Simulation summary

According to r²SCAN, a gallium-for-iron substitution (Ga$_\text{Fe}$) in FeTe (Cmme, #67) (under -2.4% of biaxial strain in the (001) plane, 1 in 16) has a density of states within about 0.4 eV of the Fermi level of 0.572 states/eV per atom, a spin polarisation near the Fermi level of -7.52 %, a net spin moment of the cell of 2.375 μB and a largest spin moment on one atom of 2.781 μB.
According to GGA-PBEsol, an aluminum-for-zinc substitution (Al$_\text{Zn}$) (site 3 of 3) in Zn$_5$Pd$_5$YLa (P3m1, #156) (1 in 15) has a lattice constant a of 5.308 Å, a lattice constant c of 8.552 Å, a mean distance from the doped site to its 6 nearest neighbours of 2.658 Å and a change in volume per atom of 0.312 %.
At the GGA-PBE level, PbHfZr$_2$Ba$_4$O$_{12}$ (I4/mmm, #139) shows a volume of 15.3 Å³/atom.
At the r²SCAN level, a gallium-for-silicon substitution (Ga$_\text{Si}$) in IrTaSi (Pnma, #62) (25% Ga) shows a lattice constant a of 6.411 Å, a lattice constant b of 3.816 Å, a lattice constant c of 7.321 Å, a mean distance from the doped site to its 9 nearest neighbours of 2.622 Å and a change in volume per atom of 1.380 %.
At the GGA-PBE level, a (001) film of AgAu$_4$ (about 7 Å thick ({110} on the underlying cubic axes), with Pt for the outermost Au) shows a height between the outermost atoms of 5.372 Å.
At the GGA-PBEsol level, α-CaH$_2$(010) surface (7.1 Å film) shows a theoretical smallest direct gap of 3.229 eV.
According to LDA, a silicon-for-antimony substitution (Si$_\text{Sb}$) (next to 3 Ge and 1 Hg) in HgGeSb$_2$ (R3m, #160) (25% Si) has a density of states within about 0.4 eV of the Fermi level of 0.316 states/eV per atom.
According to r²SCAN, Nb2CN (Imm2) has a lattice constant a of 3.003 Å, a lattice constant b of 5.721 Å and a lattice constant c of 5.205 Å.